First-principles data

According to PET-OMAD-S (machine-learned potential), YCu₄As₂ in No. 136 has a shear modulus (Hill average) of 42.84 GPa, a Young's modulus (Hill average) of 114.0 GPa, an elastic constant C11 of 166.2 GPa, an elastic constant C12 of 94.21 GPa, an elastic constant C13 of 70.71 GPa and an elastic constant C33 of 204.1 GPa.